Simulation summary

crystal & space group & system & method & remark & result \\
\hline
Y4GeBiSe2 & Imma & Imma order with 62% unlike pairs & PET-OMAD-S (machine-learned potential) & - & heat of formation -1.42 eV atom⁻¹ \\
HfNbCrN$_{3}$ & #15 & - & PBEsol & - & magnetic moment per atom 0.36 μB per atom \\
Mn$_{2}$Fe$_{3}$Co$_{2}$ & #8 & - & PBEsol+DMFT & - & calculated band gap 0.00 eV \\
Pb$_{4}$SnSeTe$_{4}$ & #139 & - & SCAN+rVV10 & - & directionally averaged hole effective mass (harmonic mean) 0.085 mₑ \\
AgCuHgGeTe4 & I-4 & - & r2SCAN & - & V/N 30.4 Å3/atom \\
CrCu4 & I4/m & - & r2SCAN & - & density 8.326 g cm⁻³; mean nearest-neighbour (NN) spacing 2.543 Å; unit-cell edge length a 5.784 Å; cell length c 3.651 Å; Cu-site bond length averaged over the 12 nearest neighbours 2.583 Å \\
Mn$_{2}$CoPt$_{2}$Ni & #99 & - & r²SCAN+rVV10 & not the ground state & electronic density of states near the Fermi level (within about 0.2 eV) 0.645 states/eV per atom; spin polarisation of the electronic states near the Fermi level -54.23 %; largest on-site spin moment 4.114 Bohr magnetons \\
VPt$_{2}$S$_{6}$ & #164 & at 4 GPa & LDA & - & magnetic moment per atom 0.13 μB per atom \\
stannite-type Cu$_{2}$ZnSiTe$_{4}$ & - & - & r2SCAN & - & V/N 26.6 Å3/atom \\
HfPt$_{2}$Se$_{3}$Te$_{3}$ & #8 & on the lattice of VPt2Se3Te3 & r²SCAN+rVV10 & - & calculated band gap 0.00 eV \\
ordered Al$_{0.5}$Ga$_{0.5}$SbN$_{2}$ & #82 & - & PBEsol & - & electronic density of states near the Fermi level (within about 0.2 eV) 0.300 states/eV per atom \\
Tl$_{2}$ZnF$_{4}$ & #139 & -2% biaxial strain in the (001) plane & HSE06 & - & strain along the (001) plane normal 2.850 % \\
Sn$_{2}$GeZnSe$_{4}$ & #6 & - & GAM & doubtful: it includes the strain energy of another functional's geometry & heat of formation -0.25 eV atom⁻¹ \\
Mn$_{4}$C$_{3}$O & #166 & - & r2SCAN & - & electronic density of states near the Fermi level (within about 0.2 eV) 0.359 states/eV per atom; spin polarisation of the electronic states near the Fermi level 3.10 %; largest on-site spin moment 3.204 Bohr magnetons \\
ordered MgS$_{0.5}$Se$_{0.5}$ & #156 & - & PBEsol & - & heat of formation -1.31 eV atom⁻¹ \\
Mn5Au7 & C2/m & - & PBEsol+SOC & - & electronic density of states near the Fermi level (within about 0.4 eV) 0.598 states/eV per atom; largest on-site spin moment 3.910 Bohr magnetons; largest single-atom μ$_{orb}$ (magnitude) 0.035 Bohr magnetons \\